Formula	System	Method	Remark	Bulk energy of the corresponding polymorph with respect to rutile (P42/mnm) [meV per cation]
free-standing brookite TiO₂ nanosheet with (100) faces and 2 cation layers	indexed on a 9.2 × 5.4 × 5.1 Å cell, bare	LDA on r²SCAN+rVV10 geometries	not checked against measurements; these methods wrongly put other TiO2 phases below rutile	-31.7